Simulation summary

LDA gives As2BiGa2In2Sb [Pm] an energy of mixing from InGaAsBi and InGaAsSb in the R3m structure of 1.209 meV/atom.